Simulation summary

With HSE06 on r2SCAN geometries, we obtain for a Zn atom (neighbours O at 1.95, 2.07, 2.09 and 2.11 Å; nearest metal Zn at 2.75 Å; 2.35 Å from the defect) at an O vacancy (charge +1; the missing O was bonded to 2 In, 1 Ga and 1 Zn; nearest metals In at 1.9 Å, Zn at 2.3 Å, In at 2.8 Å, Ga at 3.3 Å and Ga at 3.4 Å) in InGaZnO4 (amorphous, quench rate = 270 K/ps) (remark: a learned potential made the glass; it may ionize in a larger cell; this form is never the stable one in HSE06) a s contribution to the local spin moment in the PAW sphere of 0.010 electrons, a p-projected spin density integrated over the atomic PAW sphere of 0.009 electrons and a n_d↑ − n_d↓ in the atom's PAW sphere of 0.005 electrons.